Calculated properties

aqueous-phase silicon–germanium bond oxidation of SiH2(GeH3)-GeH3 (a model cluster for SiGe) with H2O2 as the oxidizing agent and H3O⁺ present, microsolvated by 3 additional waters, 1 M etchant with its components preassociated, oxidation in a single step
functional: r²SCAN-D4/SMD//B3LYP-D4
remark: this method missed its lab check
ΔGRC relative to isolated reactants (T = 25 °C): 22.6 kJ mol⁻¹
Gibbs energy of the transition state relative to the separated reactants (Si-O forms, Ge-O forms, Si-Ge breaks, O-O breaks and 2 H transfers, 25 °C): 96.8 kJ/mol
product-complex free energy at 25 °C, referenced to the free reactants: -403.4 kJ mol⁻¹

Ti-O bond breaking by HF(aq) plus H3O⁺(aq) in TiO2 modeled as a Ti(OH)3-OTi(OH)3 cluster, 3 additional explicit water molecules, 1 M preassociated etchant, incoming ligand binds to the metal first
functional: r²SCAN-D4/SMD//B3LYP-D4
remark: this method missed its lab check; includes the metal's uptake of water; the metal may hold too few waters; forms with a further bridge, which can be much lower, were left out
ΔGRC relative to isolated reactants (T = 25 °C): -23.5 kJ mol⁻¹
free energy of TS1 (Ti–F formation with H transfer) relative to the isolated reactants at 25 °C: -19.4 kJ mol⁻¹
free energy of intermediate 1 (bond not yet cleaved, new ligand other than water bound to the metal) at 25 °C with respect to the separated reactants: -61.1 kJ mol⁻¹
Gibbs free energy change from the isolated reactants to the second transition state (hydrogen transfer) at 25 °C: -25.5 kJ mol⁻¹
relative Gibbs energy ΔG of INT2 (bond uncleaved, incoming non-water group bound to the metal, 25 °C, separated reactants as zero): -31.1 kJ mol⁻¹
Gibbs free energy change from the isolated reactants to transition state 3 (titanium–oxygen bond scission) at 25 °C: -12.4 kJ mol⁻¹

aqueous cleavage of the Si-Cl bond of Si(OSiH3)3-Cl (a cluster model of SiO2 with leftover Cl) by acid hydrolysis with H3O⁺, associative pathway, 3 additional explicit waters, etchant concentration 1 mol/L
functional: PBE0-D3(BJ)/SMD//B3LYP-D4
remark: this method missed its lab check; probably too high, as the hydronium must stay beside the bond
ΔGRC relative to isolated reactants (T = 25 °C): 40.2 kJ mol⁻¹
ΔG‡(TS1) vs. separated reactants (Si–O formation, 25 °C): 82.5 kJ mol⁻¹
ΔGIM relative to the sum of the isolated reactants (adduct intermediate, T = 25 °C): 76.5 kJ mol⁻¹
G_rel of transition state 2 (H transfer and Si–Cl bond rupture, 25 °C, zero at the isolated reactants): 82.0 kJ mol⁻¹
product-complex free energy at 25 °C, referenced to the free reactants: 38.2 kJ mol⁻¹

Si-Sn bond breaking by OH⁻(aq) in SiGeSn modeled as a Si(OH)3-SnH3 cluster, associative pathway, 3 additional explicit waters, etchant concentration 1 mol/L
functional: ωB97M-V/SMD//B3LYP-D4
remark: this method missed its lab check
ΔGRC relative to isolated reactants (T = 25 °C): -16.1 kJ mol⁻¹
free energy of TS1 (Si–O formation with H transfer) relative to the isolated reactants at 25 °C: 33.9 kJ mol⁻¹
ΔG for forming the first intermediate, an adduct, from the separate reactants at 25 °C: 5.0 kJ mol⁻¹
Gibbs free energy of TS2 (Si–Sn bond cleavage) relative to the separated reactants at 25 °C: 22.9 kJ mol⁻¹
Gibbs energy of the 2nd intermediate with respect to the infinitely separated reactants at 25 °C (bond ruptured, new group attached to the centre): -82.6 kJ mol⁻¹
G_rel of the 3rd TS (H transfer, T = 25 °C, zero at separated reactants): -36.2 kJ mol⁻¹

the aqueous cleavage of the In-O bond of InF2(H2O)-OIn(OH)2(H2O) (a cluster model of In2O3) by HF, 3 further explicit waters, etchant at 1 mol/L, a path on which the metal first binds the new group
functional: r²SCAN-D4/SMD//B3LYP-D4
remark: this method missed its lab check; includes the metal's uptake of water; the metal may hold too few waters; forms with a further bridge, which can be much lower, were left out
ΔGRC relative to isolated reactants (T = 25 °C): -75.9 kJ mol⁻¹
ΔG‡(TS1) vs. separated reactants (In–F formation, 25 °C): -58.6 kJ mol⁻¹
relative Gibbs energy ΔG of the intermediate (bond uncleaved, incoming non-water group bound to the metal, 25 °C, separated reactants as zero): -112.2 kJ mol⁻¹
G_rel of transition state 2 (H transfer and In–O bond rupture, 25 °C, zero at the isolated reactants): -66.6 kJ mol⁻¹
product-complex free energy at 25 °C, referenced to the free reactants: -72.4 kJ mol⁻¹

splitting of the silicon model compound SiH2(OH)-Si(OH)3 at the Si-Si bond by the HF2⁻ anion in water, associative pathway, 3 additional explicit waters, etchant concentration 1 mol/L
functional: r²SCAN-D4/SMD//B3LYP-D4
remark: this method missed its lab check
ΔGRC relative to isolated reactants (T = 25 °C): -9.2 kJ mol⁻¹
free energy of TS1 (Si–F formation with H transfer) relative to the isolated reactants at 25 °C: 46.4 kJ mol⁻¹
ΔG for forming the first intermediate, an adduct, from the separate reactants at 25 °C: -5.3 kJ mol⁻¹
free energy of the second transition state (formation of the Si–F bond) relative to the isolated reactants at 25 °C: 70.4 kJ mol⁻¹
relative Gibbs energy of the adduct INT2 (25 °C, separated reactants as zero): 43.0 kJ mol⁻¹
Gibbs energy of the third transition state relative to the separated reactants (Si-Si breaks, 25 °C): 87.2 kJ/mol

aqueous cleavage of the Si-N bond of Si(NH2)2F-NHSiH3 (a cluster model of silicon nitride) by NH2OH (by its O), associative pathway, 3 additional explicit waters, etchant concentration 1 mol/L
functional: r²SCAN-D4/SMD//B3LYP-D4
remark: this method missed its lab check
ΔGRC relative to isolated reactants (T = 25 °C): 18.5 kJ mol⁻¹
ΔG‡(TS1) vs. separated reactants (Si–O formation, 25 °C): 38.2 kJ mol⁻¹
ΔG for forming the first intermediate, an adduct, from the separate reactants at 25 °C: 22.1 kJ mol⁻¹
Gibbs free energy change from the isolated reactants to the second transition state (hydrogen transfer) at 25 °C: 16.9 kJ mol⁻¹
relative Gibbs energy of the adduct INT2 (25 °C, separated reactants as zero): 19.9 kJ mol⁻¹
Int3 adduct free energy vs. free reactants (25 °C): -29.2 kJ mol⁻¹

the aqueous oxidation of the Si-H bond of Si(SiH3)3-H (a cluster model of silicon) by HOCl, 3 further explicit waters, etchant at 1 mol/L, one-step oxidation
functional: ωB97M-V/C-PCM//B3LYP-D4
remark: this method missed its lab check
ΔGRC relative to isolated reactants (T = 25 °C): 33.2 kJ mol⁻¹
Gibbs energy of the transition state relative to the separated reactants (Si-O forms, H-O forms, Si-H breaks, O-Cl breaks and 2 H transfers, 25 °C): 152.8 kJ/mol
product-complex free energy at 25 °C, referenced to the free reactants: -304.3 kJ mol⁻¹

aqueous cleavage of the Si-H bond of Si-H at a corner of a ten-atom cage cut from silicon and capped with H, as on a (111) face (a cluster model of silicon) by HF2⁻, associative pathway, 3 additional explicit waters, etchant concentration 1 mol/L
functional: r²SCAN-D4/SMD//B3LYP-D4
remark: this method missed its lab check
ΔGRC relative to isolated reactants (T = 25 °C): 28.9 kJ mol⁻¹
Gibbs activation energy ΔG‡ of TS1 measured from the separate reactants (2 H transfers with formation of the Si-F bond, 25 °C): 68.7 kJ mol⁻¹
ΔGIM relative to the sum of the isolated reactants (adduct intermediate, T = 25 °C): 60.8 kJ mol⁻¹
Gibbs free energy of TS2 (Si–H bond cleavage with H transfer) relative to the separated reactants at 25 °C: 107.8 kJ mol⁻¹
product-complex free energy at 25 °C, referenced to the free reactants: -1.4 kJ mol⁻¹

aqueous cleavage of the Si-O bond of SiF3-OSO2OH (a cluster model of SiO2 in sulfuric acid) by OH⁻, associative pathway, 3 additional explicit waters, etchant concentration 1 mol/L
functional: LC-ωPBE-D3(BJ)/SMD//B3LYP-D4
remark: this method missed its lab check
ΔGRC relative to isolated reactants (T = 25 °C): -129.6 kJ mol⁻¹
ΔG for forming the first intermediate, an adduct, from the separate reactants at 25 °C: -167.0 kJ mol⁻¹
Gibbs free energy change from the isolated reactants to the second transition state (hydrogen transfer) at 25 °C: -154.8 kJ mol⁻¹
relative Gibbs energy of the adduct INT2 (25 °C, separated reactants as zero): -179.1 kJ mol⁻¹
Gibbs free energy change from the isolated reactants to transition state 3 (silicon–oxygen bond scission) at 25 °C: -154.1 kJ mol⁻¹
product-complex free energy at 25 °C, referenced to the free reactants: -181.3 kJ mol⁻¹

H3O⁺-mediated hydrolysis of the Si–O bond of the SiO_xN_y model cluster Si(NHSiH3)(OSiH3)(OH)-OSiH3 in water, associative pathway, 3 additional explicit waters, etchant concentration 1 mol/L
functional: PBE0-D3(BJ)/SMD//B3LYP-D4
remark: this method missed its lab check
ΔGRC relative to isolated reactants (T = 25 °C): 24.0 kJ mol⁻¹
ΔG‡(TS1) vs. separated reactants (Si–O formation, 25 °C): 52.1 kJ mol⁻¹
ΔG for forming the first intermediate, an adduct, from the separate reactants at 25 °C: 32.5 kJ mol⁻¹
relative Gibbs energy of the adduct INT2 (25 °C, separated reactants as zero): 39.7 kJ mol⁻¹
G_rel of the 3rd TS (H transfer, T = 25 °C, zero at separated reactants): 49.2 kJ mol⁻¹
Int3 adduct free energy vs. free reactants (25 °C): 51.4 kJ mol⁻¹

the aqueous cleavage of the W-O bond of WO2(OH)-OWO2OH (a cluster model of WO3) by OH⁻, 4 further explicit waters, etchant at 1 mol/L, hydrolysis
functional: r²SCAN-D4/SMD//B3LYP-D4
remark: this method missed its lab check; includes the metal's uptake of water; the metal may hold too few waters; forms with a further bridge, which can be much lower, were left out
ΔGRC relative to isolated reactants (T = 25 °C): -131.1 kJ mol⁻¹
free energy barrier to W–O bond breaking measured from the isolated reactants at 25 °C: -90.5 kJ mol⁻¹
product-complex free energy at 25 °C, referenced to the free reactants: -102.3 kJ mol⁻¹

aqueous cleavage of the Si-N bond of Si(OSi(OH)3)(OH)2-NHSiH3 (a cluster model of nitride with silica on it) by water, extra explicit H2O: 3, medium: pure water, mechanism: associative
functional: r²SCAN-D4/SMD//B3LYP-D4
remark: this method missed its lab check
ΔGRC relative to isolated reactants (T = 25 °C): -5.7 kJ mol⁻¹
ΔG‡(TS1) vs. separated reactants (Si–O formation, 25 °C): 64.3 kJ mol⁻¹
ΔG for forming the first intermediate, an adduct, from the separate reactants at 25 °C: 55.8 kJ mol⁻¹
relative Gibbs energy of the adduct INT2 (25 °C, separated reactants as zero): 11.5 kJ mol⁻¹
Gibbs free energy change from the isolated reactants to transition state 3 (silicon–nitrogen bond scission) at 25 °C: 14.3 kJ mol⁻¹
product-complex free energy at 25 °C, referenced to the free reactants: -36.5 kJ mol⁻¹

aqueous cleavage of the Si-H bond of Si(OSiH3)(SiH3)(OH)-H (a cluster model of silicon with oxygen) by water, extra explicit H2O: 3, medium: pure water, mechanism: associative
functional: ωB97M-V/C-PCM//B3LYP-D4
remark: this method missed its lab check
ΔGRC relative to isolated reactants (T = 25 °C): 19.3 kJ mol⁻¹
Gibbs activation energy ΔG‡ of TS1 measured from the separate reactants (2 H transfers with formation of the Si-O bond, 25 °C): 93.2 kJ mol⁻¹
ΔGIM relative to the sum of the isolated reactants (adduct intermediate, T = 25 °C): 90.5 kJ mol⁻¹
Gibbs free energy of TS2 (Si–H bond cleavage with H transfer) relative to the separated reactants at 25 °C: 96.5 kJ mol⁻¹
product-complex free energy at 25 °C, referenced to the free reactants: -77.7 kJ mol⁻¹

aqueous oxidation of the Si-Si bond of SiH(GeH3)(SiH3)-SiH3 (a cluster model of SiGe) by peracetic acid, +3 explicit H2O, 1 M etchant, 1-step oxidation
functional: ωB97M-V/SMD//B3LYP-D4
remark: this method missed its lab check
ΔGRC relative to isolated reactants (T = 25 °C): 23.0 kJ mol⁻¹
Gibbs energy of the transition state relative to the separated reactants (2 Si-O bonds form, Si-Si breaks, O-O breaks and 4 H transfers, 25 °C): 114.3 kJ/mol
product-complex free energy at 25 °C, referenced to the free reactants: -457.6 kJ mol⁻¹

hydrolysis of Si(OSiH3)3–OH (a cluster mimicking SiO2) at the Si–O bond promoted by H3PO4(aq), associative pathway, 3 additional explicit waters, etchant concentration 1 mol/L
functional: r²SCAN-D4/SMD//B3LYP-D4
remark: this method missed its lab check
ΔGRC relative to isolated reactants (T = 25 °C): 7.7 kJ mol⁻¹
Gibbs activation energy ΔG‡ of TS1 measured from the separate reactants (2 H transfers with formation of the Si-O bond, 25 °C): 66.5 kJ mol⁻¹
ΔGIM relative to the sum of the isolated reactants (adduct intermediate, T = 25 °C): 64.7 kJ mol⁻¹
Gibbs free energy of TS2 (Si–O bond cleavage) relative to the separated reactants at 25 °C: 66.2 kJ mol⁻¹
product-complex free energy at 25 °C, referenced to the free reactants: 14.9 kJ mol⁻¹